| Crystal | Space group | experiment | Theory | Formation energy from the elements [eV atom⁻¹] |
|---|---|---|---|---|
| Ti-Al compound Ti₃Al | P6₃/mmc, no. 194 | formation enthalpy -101.2 kJ/mol, or -0.26222 eV/atom (from fcc Al and alpha-Ti) | PET-OMAD-S (machine-learned potential) | -0.28 |